Compound	Symmetry	System	Theory	Result
Mg4Se3O	Pm-3m	-	GGA-PBEsol	median energy of optical excitations 5.922 eV
Ag2K2S4Ti	P1	-	mBEEF	median energy of optical excitations 4.986 eV
CuO8W2Y	P-1	-	BEEF-vdW	median energy of optical excitations 5.779 eV
O8Se3Te	Pm	-	HSE06+D3	median energy of optical excitations 8.818 eV
MgO3Sn2	Pmn21	-	r²SCAN	median energy of optical excitations 4.332 eV
INbO2	Pnma	-	r²SCAN+D3(BJ)	median energy of optical excitations 5.229 eV
Al2AsN	Cm	-	PBE0	median energy of optical excitations 6.606 eV
CrIn2O6	I-42m	-	evGW0@PBEsol	median energy of optical excitations 7.527 eV
AgCuHgSe2SiTe2	Aem2	-	r²SCAN	median energy of optical excitations 3.598 eV
GeHgO3	R-3c	-	HSE06	median energy of optical excitations 10.29 eV
CaH2	Fm-3m	-	r²SCAN0	median energy of optical excitations 8.584 eV
Pb8S5Se3	P2/m	-	LAK	median energy of optical excitations 3.440 eV
Lu4O14TiZr3	R-3m	-	GGA-PBEsol	median energy of optical excitations 8.000 eV
S5SnSr4	I4/m	-	r²SCAN	median energy of optical excitations 5.047 eV
MgO4S	I-4	Te_S defect, 1 in every 4 substituted	GGA-PBEsol	median energy of optical excitations 11.18 eV
AgLa3O6	P2/m	-	SCAN+rVV10	median energy of optical excitations 6.938 eV
Ag4I8K2LiNa	P222	-	HSE06	median energy of optical excitations 7.334 eV
L21 Fe2SnTi	-	-	r²SCAN+rVV10	median energy of optical excitations 2.263 eV
Bi3O6Sc	R-3	-	HSE06	median energy of optical excitations 6.985 eV
BiNa3O4	I4/mmm	-	mBJ	median energy of optical excitations 5.958 eV
As2CoP2Rh	Pc	-	HSE06	median energy of optical excitations 3.927 eV; mixing energy relative to RhAsP and CoAsP in the P21/c structure 21.98 meV/atom
Al3Ga2P5	Cm	-	LDA	median energy of optical excitations 4.527 eV
CuLaS2	R-3m	-	r²SCAN	median energy of optical excitations 5.818 eV
wurtzite BeSe	-	-	HSE06+BSE	median energy of optical excitations 6.237 eV
CaCl2H4O2	C2/m	-	HSE06	median energy of optical excitations 11.74 eV
HfS6Ti2	C2/m	-	r²SCAN0	median energy of optical excitations 5.052 eV
BaClN3	P21/m	-	HSE06+BSE	median energy of optical excitations 8.925 eV
I4PSb3Zn4	Cm	-	r²SCAN+D3(BJ)	median energy of optical excitations 4.530 eV
GeO8SiZn4	I-4	-	DD-PBE0	median energy of optical excitations 13.64 eV
Cs2H2SSe	P-1	-	GGA-PBEsol	median energy of optical excitations 7.389 eV
AgGaMg2S4	Fmm2	-	GW (G0W0@r²SCAN)	median energy of optical excitations 8.147 eV
Cs3K4S4Tl	Pm	-	HSE06	median energy of optical excitations 6.242 eV